Calculated properties

crystal  case  functional  remark  result
amorphous multicomponent oxide with In, Ga and Zn cations in a mole ratio of 4:2:3  O atom (bonded to 3 In and 1 Zn at 2.08 to 2.21 Å), undefected host, quenched structure no. 4  LAK on r2SCAN geometries  such values missed their lab check; a learned potential made the glass  quadrupole coupling C_Q of ¹⁷O 1.94 MHz
amorphous multicomponent oxide with In, Ga and Zn cations in a mole ratio of 1:3:2  O atom (bonded to 1 In, 1 Ga and 2 Zn; 3.64 Å from the defect) at interstitial H (charge -1; as H on metal; nearest metals Zn at 1.6 Å, Ga at 1.8 Å, Zn at 2.8 Å, Zn at 2.9 Å and Ga at 2.9 Å)  LAK on r2SCAN geometries  such values missed their lab check; a learned potential made the glass; usually not the lowest form at this charge  quadrupole coupling C_Q of ¹⁷O -3.79 MHz
amorphous In-Zn mixed oxide with a molar In-to-Zn ratio of 5:1  O atom (bonded to 4 In; 3.45 Å from the defect) at an O vacancy holding two H (charge +2; as one H on metal and a hydroxyl; the missing O was bonded to 3 In; nearest metals In at 2.1 Å, In at 2.1 Å, In at 2.3 Å, In at 3.4 Å and In at 3.6 Å)  r²SCAN  such values missed their lab check; a learned potential made the glass; includes a lasting rearrangement of the glass  quadrupole coupling C_Q of ¹⁷O 1.88 MHz; field-gradient asymmetry η 0.88
amorphous InGaZnO4  O atom (bonded to 1 Ga and 3 Zn; 3.99 Å from the defect) at an O vacancy holding two H (charge 0; as two H on metals; the missing O was bonded to 3 In and 1 Zn; nearest metals In at 1.8 Å, Zn at 2.0 Å, In at 2.2 Å, In at 2.6 Å and Ga at 3.5 Å)  r²SCAN  such values missed their lab check; a learned potential made the glass; includes a lasting rearrangement of the glass  quadrupole coupling C_Q of ¹⁷O -3.50 MHz; field-gradient asymmetry η 0.50
amorphous Ga-Zn oxide (Ga:Zn = 1:2)  O atom (bonded to 4 Zn; 3.29 Å from the defect) at an O vacancy holding one H (charge +1; as H on metal; the missing O was bonded to 4 Zn; nearest metals Zn at 1.8 Å, Zn at 2.0 Å, Zn at 2.5 Å, Zn at 3.0 Å and Ga at 3.0 Å)  r²SCAN  such values missed their lab check; a learned potential made the glass  quadrupole coupling C_Q of ¹⁷O -1.87 MHz; field-gradient asymmetry η 0.89
amorphous multicomponent oxide with In, Ga and Zn cations in a mole ratio of 3:1:2  O atom (bonded to 1 In, 1 Ga and 1 Zn at 1.82 to 2.08 Å), undefected host, quenched structure no. 3  HSE06 on r2SCAN geometries  such values missed their lab check; a learned potential made the glass  quadrupole coupling C_Q of ¹⁷O 5.11 MHz
amorphous In-Zn mixed oxide with a molar In-to-Zn ratio of 1:1  O atom (bonded to 3 In; to 3 In and 1 Zn without the defect; 2.42 Å from the defect) at interstitial H (charge +1; as a hydroxyl; nearest metals In at 2.5 Å, In at 2.6 Å, In at 2.9 Å, In at 3.2 Å and Zn at 3.2 Å)  HSE06 on r2SCAN geometries  such values missed their lab check; a learned potential made the glass; includes a lasting rearrangement of the glass  quadrupole coupling C_Q of ¹⁷O 4.73 MHz
amorphous multicomponent oxide with In, Ga and Zn cations in a mole ratio of 2:2:1  O atom (bonded to 2 Ga and 1 Zn at 1.81 to 2.08 Å), undefected host, quenched structure no. 6  HSE06 on r2SCAN geometries  such values missed their lab check; a learned potential made the glass  quadrupole coupling C_Q of ¹⁷O 5.06 MHz
amorphous Ga2O3  O atom (bonded to 3 Ga; 1.58 Å from the defect) at interstitial H (charge -1; as a hydroxyl; nearest metals Ga at 2.6 Å, Ga at 2.6 Å, Ga at 2.8 Å, Ga at 2.8 Å and Ga at 2.9 Å)  r²SCAN  such values missed their lab check; a learned potential made the glass; metals trap two of the electrons, and in HSE06 such forms are almost never as stable as charge +1  quadrupole coupling C_Q of ¹⁷O 3.41 MHz; field-gradient asymmetry η 0.83
amorphous multicomponent oxide with In, Ga and Zn cations in a mole ratio of 3:1:1  O atom (bonded to 2 In, 1 Ga and 1 Zn; 3.16 Å from the defect) at interstitial H (charge +1; as a hydroxyl; nearest metals Zn at 2.4 Å, In at 2.6 Å, Ga at 2.7 Å, In at 3.1 Å and In at 3.1 Å)  LAK on r2SCAN geometries  such values missed their lab check; a learned potential made the glass  quadrupole coupling C_Q of ¹⁷O -2.40 MHz
amorphous In-Zn oxide (In:Zn = 1:5)  O atom (bonded to 1 In and 3 Zn; 3.13 Å from the defect) at an O vacancy holding one H (charge -1; as H on metal; the missing O was bonded to 4 Zn; nearest metals Zn at 1.8 Å, Zn at 1.9 Å, Zn at 2.1 Å, Zn at 2.7 Å and Zn at 3.1 Å)  r²SCAN  such values missed their lab check; a learned potential made the glass; it may ionize in a larger cell; metals trap two of the electrons, and in HSE06 such forms are almost never as stable as charge +1  quadrupole coupling C_Q of ¹⁷O -1.81 MHz; field-gradient asymmetry η 0.62
amorphous multicomponent oxide with In, Ga and Zn cations in a mole ratio of 5:1:6  O atom (bonded to 1 In and 3 Zn at 1.88 to 2.32 Å), undefected host, quenched structure no. 1  LAK on r2SCAN geometries  such values missed their lab check; a learned potential made the glass  quadrupole coupling C_Q of ¹⁷O 3.41 MHz
amorphous Ga-Zn mixed oxide with a molar Ga-to-Zn ratio of 1:5  O atom (bonded to 1 Ga and 2 Zn; 1.76 Å from the defect) at interstitial H (charge +1; as a hydroxyl; nearest metals Zn at 2.3 Å, Zn at 2.4 Å, Zn at 2.5 Å, Zn at 2.7 Å and Zn at 3.0 Å)  LAK on r2SCAN geometries  such values missed their lab check; a learned potential made the glass  quadrupole coupling C_Q of ¹⁷O -3.71 MHz
amorphous In-Ga mixed oxide with a molar In-to-Ga ratio of 1:5  O atom (bonded to 1 In and 2 Ga at 1.84 to 2.30 Å), undefected host, quenched structure no. 1  HSE06 on r2SCAN geometries  such values missed their lab check; a learned potential made the glass  quadrupole coupling C_Q of ¹⁷O 4.54 MHz
amorphous Ga-Zn mixed oxide with a molar Ga-to-Zn ratio of 1:1  O atom (bonded to 3 Ga at 1.80 to 1.88 Å), undefected host, quenched structure no. 2  LAK on r2SCAN geometries  such values missed their lab check; a learned potential made the glass  quadrupole coupling C_Q of ¹⁷O 4.32 MHz
amorphous In-Ga-Zn oxide (In:Ga:Zn = 10:1:1)  O atom (bonded to 3 In; 3.68 Å from the defect) at an O vacancy (charge 0; the missing O was bonded to 3 In; nearest metals In at 2.0 Å, In at 2.1 Å, In at 2.3 Å, In at 2.9 Å and Zn at 3.2 Å)  r²SCAN  such values missed their lab check; a learned potential made the glass; it may ionize in a larger cell  quadrupole coupling C_Q of ¹⁷O 3.81 MHz; field-gradient asymmetry η 0.16
amorphous multicomponent oxide with In, Ga and Zn cations in a mole ratio of 2:1:3  O atom (bonded to 1 In, 1 Ga and 2 Zn at 1.90 to 2.23 Å), undefected host, quenched structure no. 2  r²SCAN  such values missed their lab check; a learned potential made the glass  quadrupole coupling C_Q of ¹⁷O 4.03 MHz; field-gradient asymmetry η 0.36
amorphous multicomponent oxide with In, Ga and Zn cations in a mole ratio of 2:3:1  O atom (bonded to 3 In and 1 Zn; 2.51 Å from the defect) at an O vacancy holding two H (charge +2; as one H on metal and a hydroxyl; the missing O was bonded to 2 In, 1 Ga and 1 Zn; nearest metals Ga at 1.8 Å, In at 2.2 Å, Zn at 2.5 Å, In at 2.5 Å and In at 3.6 Å)  HSE06 on r2SCAN geometries  such values missed their lab check; a learned potential made the glass  quadrupole coupling C_Q of ¹⁷O 3.14 MHz
amorphous In-Ga oxide (In:Ga = 1:2)  O atom (bonded to 1 In and 2 Ga; 3.18 Å from the defect) at an O vacancy (charge +2; the missing O was bonded to 2 In and 1 Ga; nearest metals Ga at 2.1 Å, In at 2.4 Å, In at 2.7 Å, Ga at 3.0 Å and Ga at 3.4 Å)  r²SCAN  such values missed their lab check; a learned potential made the glass  quadrupole coupling C_Q of ¹⁷O 4.42 MHz; field-gradient asymmetry η 0.61
amorphous multicomponent oxide with In, Ga and Zn cations in a mole ratio of 5:1:3  O atom (bonded to 3 In and 1 Zn; 3.62 Å from the defect) at interstitial H (charge -1; as H on metal; nearest metals In at 1.8 Å, In at 2.1 Å, Zn at 2.3 Å, In at 3.2 Å and In at 3.3 Å)  HSE06 on r2SCAN geometries  such values missed their lab check; a learned potential made the glass; usually not the lowest form at this charge; includes a lasting rearrangement of the glass; the sign means little, as η is near 1  quadrupole coupling C_Q of ¹⁷O -2.26 MHz
amorphous multicomponent oxide with In, Ga and Zn cations in a mole ratio of 1:2:1  O atom (bonded to 2 In, 1 Ga and 1 Zn; 3.85 Å from the defect) at interstitial H (charge +1; as a hydroxyl; nearest metals Zn at 2.5 Å, Zn at 2.5 Å, Zn at 2.5 Å, Ga at 3.2 Å and Ga at 3.2 Å)  LAK on r2SCAN geometries  such values missed their lab check; a learned potential made the glass; the sign means little, as η is near 1  quadrupole coupling C_Q of ¹⁷O 1.60 MHz
amorphous multicomponent oxide with In, Ga and Zn cations in a mole ratio of 1:1:2  O atom (bonded to 2 In and 1 Ga; 3.49 Å from the defect) at an O vacancy (charge +2; the missing O was bonded to 1 In and 3 Zn; nearest metals In at 2.1 Å, Zn at 2.3 Å, Zn at 2.5 Å, Zn at 2.8 Å and Ga at 3.4 Å)  HSE06 on r2SCAN geometries  such values missed their lab check; a learned potential made the glass  quadrupole coupling C_Q of ¹⁷O 6.15 MHz
amorphous In-Zn mixed oxide with a molar In-to-Zn ratio of 2:1  O atom (bonded to 1 In and 2 Zn; 2.74 Å from the defect) at interstitial H (charge -1; as H on metal; nearest metals In at 1.9 Å, In at 1.9 Å, In at 3.0 Å, In at 3.1 Å and In at 3.4 Å)  r²SCAN  such values missed their lab check; a learned potential made the glass; the structure isn't a minimum in HSE06; usually not the lowest form at this charge  quadrupole coupling C_Q of ¹⁷O -5.17 MHz; field-gradient asymmetry η 0.80
amorphous multicomponent oxide with In, Ga and Zn cations in a mole ratio of 4:1:1  O atom (bonded to 3 In at 2.05 to 2.07 Å), undefected host, quenched structure no. 4  r2SCAN with semicore states  such values missed their lab check; a learned potential made the glass  quadrupole coupling C_Q of ¹⁷O 6.02 MHz
amorphous In-Ga mixed oxide with a molar In-to-Ga ratio of 3:1  O atom (bonded to 2 In and 1 Ga; 2.80 Å from the defect) at interstitial H (charge -1; as H on metal; nearest metals In at 1.8 Å, In at 1.9 Å, Ga at 3.1 Å, In at 3.2 Å and In at 3.4 Å)  HSE06 on r2SCAN geometries  such values missed their lab check; a learned potential made the glass; usually not the lowest form at this charge; includes a lasting rearrangement of the glass; the sign means little, as η is near 1  quadrupole coupling C_Q of ¹⁷O -4.59 MHz
amorphous In-Zn mixed oxide with a molar In-to-Zn ratio of 1:3  O atom (bonded to 2 In and 2 Zn at 1.98 to 2.30 Å), undefected host, quenched structure no. 3  LAK on r2SCAN geometries  such values missed their lab check; a learned potential made the glass  quadrupole coupling C_Q of ¹⁷O -2.70 MHz
amorphous multicomponent oxide with In, Ga and Zn cations in a mole ratio of 1:1:4  O atom (bonded to 2 In, 1 Ga and 1 Zn; 3.72 Å from the defect) at interstitial H (charge +1; as a hydroxyl; nearest metals Zn at 2.3 Å, Ga at 2.5 Å, Zn at 2.5 Å, In at 2.6 Å and Zn at 2.9 Å)  r²SCAN  such values missed their lab check; a learned potential made the glass; includes a lasting rearrangement of the glass; the sign means little, as η is near 1  quadrupole coupling C_Q of ¹⁷O -2.30 MHz; field-gradient asymmetry η 0.90
amorphous multicomponent oxide with In, Ga and Zn cations in a mole ratio of 2:1:1  O atom (of a hydroxyl; neighbours Ga at 1.96 Å (which has 4 O), Ga at 2.20 Å (5 O), In at 2.37 Å (5 O); H at 0.976 Å; 0.98 Å from the defect) at interstitial H (charge -1; as a hydroxyl; nearest metals Ga at 2.5 Å, Ga at 2.6 Å, In at 2.8 Å, Ga at 3.1 Å and Ga at 3.1 Å)  r²SCAN  such values missed their lab check; a learned potential made the glass; it may ionize in a larger cell; metals trap two of the electrons, and in HSE06 such forms are almost never as stable as charge +1; includes a lasting rearrangement of the glass  quadrupole coupling C_Q of ¹⁷O -6.17 MHz; field-gradient asymmetry η 0.04
amorphous multicomponent oxide with In, Ga and Zn cations in a mole ratio of 1:4:1  O atom (bonded to 1 In and 2 Ga at 1.81 to 2.15 Å), undefected host, quenched structure no. 1  LAK on r2SCAN geometries  such values missed their lab check; a learned potential made the glass  quadrupole coupling C_Q of ¹⁷O 4.67 MHz
amorphous multicomponent oxide with In, Ga and Zn cations in a mole ratio of 1:3:6  O atom (bonded to 1 Ga and 3 Zn; to 1 Ga and 2 Zn without the defect; 2.94 Å from the defect) at an O vacancy holding two H (charge +2; as one H on metal and a hydroxyl; the missing O was bonded to 1 Ga and 3 Zn; nearest metals Ga at 1.7 Å, Zn at 2.0 Å, Zn at 2.1 Å, Zn at 2.4 Å and Ga at 3.3 Å)  r²SCAN  such values missed their lab check; a learned potential made the glass; includes a lasting rearrangement of the glass  quadrupole coupling C_Q of ¹⁷O -3.29 MHz; field-gradient asymmetry η 0.86